Computed values

SrZnOTe (P63mc), carriers: holes by PBEsol, with HSE06's band energies → relative contribution of acoustic modes to the resistivity of holes, to the nearest 5% 5 %, hole density-of-states effective mass (HSE06 bands) 0.59 m_0